Computed values

Within PET-MAD-S 1.6 (machine-learned potential), AlB2GaN4 [P3m1] (biaxially strained by -4.5% in the (0001) plane, cell otherwise fixed) is found to have a strain energy of 73.86 meV atom⁻¹ and a mean in-plane normal stress in the tension-positive convention of -34.60 GPa.